crystal & symmetry & case & theory & nearest-neighbor distance of Ti in bulk, q = +1 [Å] & q_Löwdin(Ti), bulk, defect charge +1 [e] & Hirshfeld moment on the Ti atom in the bulk crystal (q = +1) [μ_B] \\
\hline
Si & Fd-3m & interstitial Ti at the 90° Shockley partial, Burgers vector 1/6⟨112⟩, line along ⟨110⟩, glide plane (111), core structure: glide set, with the double-period reconstruction, one defect per 15.4 Å of line & r²SCAN & 2.47 & 0.51 & 1.41 \\